Simulation summary

amorphous AlOF, ligand transfer F* + B(CH3)3 → CH3* + BF(CH3)2, which hands CH3 to a top Al atom (originally bonded to 4 F and 2 O), lateral cell area of 1.39 nm² / rev-vdW-DF2//r2SCAN+rVV10 (remark: not checked against measurements; includes a rearrangement after desorption; one site of one small amorphous model; the starting site has a lower form) / desorption energy of the gaseous product -0.29 eV
TiN(111) with a complete NH monolayer at the would-be N positions, Cl atom (bonded to Ti of the surface; accepting an H bond from N; one of 2 alike) of reacted Cl2 (split into 2 × Cl (on Ti)), surface coverage 1.08 nm⁻² / r2SCAN ΔSCF on r2SCAN+rVV10 geometries (remark: its lab check passed, but had no case like this; an idealized termination; other products may be lower) / core-level Cl 2p3/2 binding energy (from the Fermi level, calibrated to one measured line) 198.05 eV
non-crystalline In–Ga–Zn oxide with [In]:[Ga]:[Zn] = 4:1:1, O atom (of those within 4 Å) whose 1s level changes most at an O vacancy holding two H (charge 0) / LAK ΔSCF on r2SCAN geometries (remark: not checked against measurements; a learned potential made the glass; some sites include a lasting rearrangement of the glass) / core-level O 1s binding-energy shift (relative to its element's mean in the defect-free film, mean over 7 sites) 0.15 eV / core-level O 1s binding-energy shift (relative to its element's mean in the defect-free film, lowest of 7 sites) -0.18 eV / core-level O 1s binding-energy shift (relative to its element's mean in the defect-free film, highest of 7 sites) 0.76 eV / scatter (1σ) of the core-level O 1s binding-energy shift (over 7 sites) 0.31 eV
ordered GeSe₀.₂₅S₀.₇₅ [P1̄], Rh substitutional on Ge (RhGe), at the 2i position of the ordered alloy, a site surrounded by 2 S and 1 Se atoms at 2.48 Å on average / r2SCAN+rVV10 with HSE06 band edges (remark: a lower state may be missing) / zero phonon line (electron capture at charge 0) 0.87 eV / relaxation energy (electron capture at charge 0) 0.31 eV / mean phonon energy (electron capture at charge 0) 21 meV / lower bound on the Huang Rhys factor (electron capture at charge 0) 14.7 / classical barrier to nonradiative capture (electron capture at charge 0) 0.25 eV / emission width at 300 K (electron capture at charge 0) 0.31 eV
N₂O on CH₂CHCHCH₂/Mo(110) at a precoverage of 1.8 CH₂CHCHCH₂/nm², simulation cell of 1.12 nm² in the surface plane / rev-vdW-DF2 (remark: the layer rearranges into a higher form than its reference, and a lower one may exist; an adsorbed state may be short-lived; it may split as it lands; the layer has a lower arrangement that the search missed) / net Bader charge on the adsorbate -1.69 e / work function change on adsorption 0.29 eV / highest harmonic wavenumber of the adsorbate 980 cm-1
distorted form of the adsorbate-free c-TaN(100) surface, intact adsorbed ZrCl4, surface coverage 0.65 nm⁻² / r2SCAN on r2SCAN+rVV10 geometries (remark: the thin slab distorts; the surface is metastable, as it has a lower form) / work function with the adsorbate 3.62 eV
InSb (F-43m) with Si on 3.12% of the In sites (4.5×10²⁰ cm⁻³), periodic array of neutral dopants, at the undoped r2SCAN+rVV10 lattice, no spin-orbit coupling / LAK on r2SCAN geometries (remark: the same calculation in HSE06 missed its lab check; the Fermi level is uncertain; the sampled k-points may miss some valleys) / Fermi level above the valence band edge 1.156 eV / rise of the absorption edge 0.886 eV
zircon-type hafnium silicate, Fe substitutional on Hf (FeHf), charge +1, spin 7/2, about C1 symmetry, nucleus: Fe with 6 O at 1.98 to 2.18 Å, part of the defect and with the most spin / r2SCAN on HSE06 geometries (remark: transition-metal guests' couplings missed their lab check; the orbital term is left out, and may be large) / isotropic ⁵⁷Fe hyperfine coupling a -13.3 MHz / axial ⁵⁷Fe hyperfine coupling b (A∥ = a + 2b) 0.07 MHz
loss of one F atom from adsorbed Al(CH₃)F₂ to the Pt(111) surface, leaving Al(CH₃)F* and F* / r2SCAN+rVV10//rev-vdW-DF2 (remark: this method puts whole depositions too far uphill; a bond is so stretched that an adsorbate may be little more than its pieces) / reaction energy (each species adsorbed separately) 1.44 eV
gold [Fm3̄m], lanthanum on a gold site at a coherent twin boundary (CTB) on (111), referenced to the corresponding site in the bulk crystal / r2SCAN (VASP) (remark: not checked against measurements) / site energy (0.0 Å from the fault's middle, in hexagonal stacking) -0.079 eV / site energy (2.4 Å from the fault's middle, in cubic stacking) -0.051 eV / site energy (4.8 Å from the fault's middle, in cubic stacking) -0.005 eV
N₂ on mono-F-terminated Si(100)-(2×1), both dimer atoms carrying one F each, adsorbed as the whole molecule, 0.85 per square nanometre / r2SCAN+rVV10 / net Bader charge on the adsorbate 0.00 e / vacuum level shift on adsorption -0.03 eV
amorphous InGaZnO₄ with a low mass density of 5.53 g cm⁻³, Ga atom (neighbours O at 1.83 and 1.86 Å; H at 1.73 Å; nearest metal Zn at 3.00 Å; 1.73 Å from the defect) with the most spin in its sphere at an O vacancy holding one H (charge 0; as H on metal; the missing O was bonded to 1 Ga and 2 Zn; nearest metals Zn at 1.6 Å, Zn at 1.8 Å, Ga at 2.2 Å, Zn at 3.3 Å and Ga at 3.3 Å) / LAK on r2SCAN geometries (remark: not checked against measurements; a learned potential made the glass; the isotropic part lacks core polarization; this form is never the stable one in HSE06) / isotropic ⁶⁹Ga hyperfine coupling 3442 MHz / principal ⁶⁹Ga hyperfine value (smallest in size) 3355 MHz / principal ⁶⁹Ga hyperfine value (middle in size) 3359 MHz / principal ⁶⁹Ga hyperfine value (largest in size) 3611 MHz